HSE06 run on monoclinic HfO2 (P21/c), W on Hf's site next to Zr on Hf's site, charge +1, spin 1/2, about C1 symmetry, nucleus: Hf with 7 O at 2.04 to 2.23 Å, 3.42 Å from the atom with the most spin (remark: hardly checked against measurements for such a metal; the isotropic part lacks core polarization) finished: isotropic component of the ¹⁷⁷Hf hyperfine tensor = 26.6 MHz, ¹⁷⁷Hf dipolar HFC A_dip (A∥ = A_iso + 2A_dip) = 1.03 MHz